Calculated properties

Ta4N3 (I4/mmm), interstitial Ti, vacancy-ordered rock-salt structure; RPBE on r2SCAN geometries (remark: not checked against measurements); solution energy of Ti relative to bulk Ti: 6.63 eV
a-Si4O5N2, reaction Si-N + HCl → Si-Cl + H-N of one molecule with one Si-N bond, local geometry of one site selected for a low transition state: Si–N 1.62 Å, Si–N–Si 142°, 4 N nearest neighbours at the attacked Si, 2 Si at the leaving N; PBE0-D3(BJ) on r2SCAN+rVV10 geometries (remark: the same calculation in r2SCAN+rVV10 missed its lab check on reaction energies; a learned potential made the glass; the attacked bond doesn't fully break); energy of the product minus that of the free molecule plus the empty glass: -1.00 eV
decomposition of CH3CH(CH3)OH* into CH3CH(CH3)O* and H* over Ru(0001) with MeCp preadsorbed at 1.9 × 10¹⁴ cm⁻², surface cell area 1.59 nm²; RPBE//rev-vdW-DF2 (remark: any barrier to entering the layer is left out); Ea,app (from the gas-phase reactant): 0.93 eV
NH-terminated TiN(111) (1 ML of NH on the sites of the next N layer), Cl atom (in Cl3Si; bonded to Si; accepting 2 H bonds from N; one of 3 alike) of the adsorbed product of the step N-H* + SiCl4 → N-SiCl3* + HCl, coverage = 1.08/nm2; r2SCAN ΔSCF on r2SCAN+rVV10 geometries (remark: not checked against measurements; an idealized termination; the product may have lower forms); BE(Cl 2p3/2) + Φ(adsorbate-free surface) − BE(Cl 2p3/2, Cl bonded to Si in SiCl4 gas): -3.71 eV; Cl 2p3/2 BE shift, initial-state part (adsorbate-free surface WF added, reference: Cl bonded to Si in gas-phase SiCl4): -1.80 eV; Cl 2p3/2 BE shift due to final-state effects, referenced to Cl bound to Si in SiCl4 vapor (WF of the adsorbate-free surface added to the BE): -1.91 eV
InGaZnO4 (P2/m), W on In's site next to a vacancy of Zn, with its cations ordered, on the In site with 6 O neighbours at a mean 2.19 Å, net spin 1 μB at charge +2 and 0 μB at charge +1; DD-r2SCAN; ΔQ (+2/+1): 4.60 amu^½ Å; max. atomic displacement, +2/+1: 0.33 angstrom
an O vacancy near the interface of HfO2 on Ga-terminated GaAs(001), 4.4 Å into the amorphous HfO2 from interface 2, the lower cation-terminated (001) face of GaAs against HfO2, at a site bonded to 3 Hf, Fermi level at the VBM of GaAs, against O2 molecules; hybrid DFT (HSE06) (remark: one site in one model; a lower structure may be missing; not checked against measurements); defect formation energy in charge state +2: 3.04 eV
amorphous In-Ga-Zn-O (In:Ga:Zn = 3:1:1), Ga atom (bonded to 4 O; 3.47 Å from the defect) at an O vacancy with one H 2.2 Å away (charge -1; as H on metal; the missing O was bonded to 4 In; the metals nearest to the vacant site are In at 1.8 Å, In at 2.0 Å, In at 2.4 Å, In at 2.6 Å and In at 3.7 Å); DFT (r2SCAN) (remark: such values missed their lab check; a learned potential made the glass; it may ionize in a larger cell; metals trap two of the electrons, and in HSE06 such forms are almost never as stable as charge +1); ⁷¹Ga QCC (C_Q): 12.3 MHz; electric field gradient asymmetry parameter: 0.82
Al adatom overlayer on Rh(100), surface cell area 1.16 nm²; rev-vdW-DF2; work function at a coverage of 0.9 per nm²: 5.09 eV; mean atoms-in-molecules (Bader) net charge per adsorbate at 0.9 per square nanometre: 1.32 e; work function at a coverage of 3.4 per nm²: 4.50 eV; mean atoms-in-molecules (Bader) net charge per adsorbate at 3.4 per square nanometre: 1.33 e; work function at a coverage of 5.2 per nm²: 4.30 eV; mean atoms-in-molecules (Bader) net charge per adsorbate at 5.2 per square nanometre: 1.30 e
indium gallium oxide (amorphous, 1 In per 2 Ga), metal with the most spin at an O vacancy (charge +1); HSE06 on r2SCAN geometries (remark: not checked against measurements; a learned potential made the glass; this method's Ga and In couplings were 30 to 70% too small in two measured radicals; the isotropic part lacks core polarization; such forms are almost never the stable ones; some sites may ionize in a larger cell); isotropic ¹¹⁵In hfcc, mean across 7 sites where it is In: 3773 MHz; minimum isotropic ¹¹⁵In hyperfine coupling constant among 7 sites where that atom is In: 1784 MHz; maximum isotropic ¹¹⁵In hyperfine coupling constant among 7 sites where that atom is In: 6527 MHz; scatter (1σ) of the isotropic ¹¹⁵In hyperfine coupling over 7 sites where that is In: 1674 MHz; mean isotropic ⁶⁹Ga hyperfine coupling constant over 21 sites where that is Ga: 1831 MHz; lowest isotropic ⁶⁹Ga hyperfine coupling constant among 21 sites where that is Ga: 816 MHz
NiSi (Pnma, no. 62), oxygen interstitial defect, another low-energy site, O with 2 Si and 1 Ni neighbors, 1.32 Å from the nearest ideal Si lattice position; DFT (r2SCAN); lowest of the three local vibrational mode energies of O (host atoms fixed): 32 meV; second-lowest of the three local vibrational mode energies of O (host atoms fixed): 76 meV; highest of the three localised-mode energies of oxygen (frozen host): 91 meV
hydroxylated hexagonal (wurtzite) ZnO(10-10) with terminal OH at 3.0, bridging OH at 3.0 and H2O at 3.0 per nm², C atom (in C5H5Mg; bonded to H, 2 C and Mg; one of 5 alike) of the adsorbed product of the step O-H* + MgCp2 → O-Mg(C5H5)* + CpH, coverage = 0.75/nm2; r2SCAN+rVV10 (remark: the product may have lower forms); C-H bond distance: 1.08 angstrom; internuclear distance of the carbon-carbon bond: 1.42 angstrom; C-Mg bond distance: 2.36 angstrom; height above the topmost non-hydrogen atom of the adsorbate-free surface: 1.8 angstrom
GaP, phosphorus-site silicon, charge 0, spin 1/2, about Cs symmetry, nucleus: Ga with 1 Si at 2.36 Å and 3 P at 2.36 to 2.38 Å, 2.36 Å from the atom with the most spin; DD-PBE0 on HSE06 geometries (remark: probably depends on the cell's size; sensitive to the k-mesh; rough, as it's sensitive to the k-mesh; the isotropic part lacks core polarization); gallium-69 contact hyperfine constant: -30.6 MHz; b(⁶⁹Ga) (axial hf term, A∥ = a + 2b): -0.76 MHz
Cl adatom on Si-precovered (14.8 per nm²), Si-terminated Mo3Si(110), surface cell area 1.35 nm²; RPBE//rev-vdW-DF2 (remark: the same calculation in rev-vdW-DF2 missed its lab check on clean surfaces; the surface itself rearranges; the layer rearranges into a higher form than its reference, and a lower one may exist; the layer has a lower arrangement that the search missed); Ead (negative = bound): -3.03 eV; adsorption energy penalty vs. the clean surface (positive = weaker binding): -0.16 eV
bare GaAs(110) slab, etch step SOCl2(g) → Cl (on 1 Ga) + SOCl (on 1 As) (SOCl2 breaking its S-Cl bond), 1.35 nm² surface cell; transition-state theory on rev-vdW-DF2//r2SCAN+rVV10 (remark: not checked against measurements; a lower path may exist); log10(r/s⁻¹) for barrier crossing per vacant site from the gas at 1 Torr and 600 °C: 3.5; log₁₀ of the surface reaction rate constant k (s⁻¹) from the adsorbed state at 25 °C: 11.7; log₁₀ of the surface reaction rate constant k (s⁻¹) from the adsorbed state at 250 °C: 12.0; log₁₀ of the surface reaction rate constant k (s⁻¹) from the adsorbed state at 600 °C: 12.2
BF3 on Si(111) whose top Si atoms each carry one Cl, coverage 0.87 × 10¹⁴ cm⁻², molecular state; r2SCAN+rVV10 (remark: not checked against measurements); energy of adsorption, negative when adsorption is favorable: -0.19 eV
Ge, substitutional nitrogen dopant next to a substitutional aluminum dopant, at the measured lattice, charge -1, spin 1/2, about Cs symmetry, nucleus: Ge with 4 Ge at 2.45 Å, 6.2 Å from the atom with the most spin, mean of 2 alike; hybrid DFT (HSE06) (remark: this charge is never the stable one; the isotropic part lacks core polarization); ⁷³Ge Fermi contact hyperfine interaction: -9.56 MHz; ⁷³Ge axial hyperfine parameter b (defined by A∥ = a + 2b): -1.08 MHz